## ZnLiRbS2 in No. 119
DFT (r2SCAN) results
formation energy from the elements: -1.34 eV/atom

## NaAgZnSnS4 in I-4
BLYP results
formation energy from the elements: -0.65 eV/atom